Vacancy-mediated Sn diffusion in IrAl intermetallic (space group #221) (on the Al sublattice, in a pair with one Al vacancy) was studied in optB86b-vdW on r²SCAN geometries (remark: not checked against measurements), where its impurity–vacancy binding energy (positive if attractive) equals 0.42 eV.
H2O on the (321) surface of molybdenum precovered with 1.2 C6H6 species per nm² (1.67 nm² of surface per periodic cell) was studied in rev-vdW-DF2 (remark: this method missed its lab check on clean surfaces; the clean surface's cell may differ in width), where its adsorption energy penalty vs. the clean surface (positive = weaker binding) equals -0.04 eV.
polar orthorhombic (Pca21) ZrO2 with Sc on 6.25% of the cation sites and Mo on 3.12% of the cation sites (stress-free, one quasi-random Zr29Sc2MoO64 cell, lowest unconstrained path found for polarization reversal in 32 formula units) was studied in HSE06 on r²SCAN+rVV10 geometries, where its calculated energy gap (at the transition state) equals 3.68 eV.
C_i near the SiO2/4H-SiC(0001) and (000-1) interfaces (structure model 3) (5.0 Å into the amorphous SiO2 from interface 2, the C face, (000-1), of 4H-SiC against SiO2, bonded to 1 O + 1 Si at charge +2, bonded to 1 O + 2 Si at charge -2, Fermi level at the VBM of 4H-SiC, against graphite) was studied in HISS (remark: one site in one model; includes a wider rearrangement of the stack; not checked against measurements), where its formation energy for a defect charge of +1 equals 4.08 eV, its formation energy for a defect charge of 0 equals 4.38 eV and its formation energy for a defect charge of -1 equals 8.30 eV.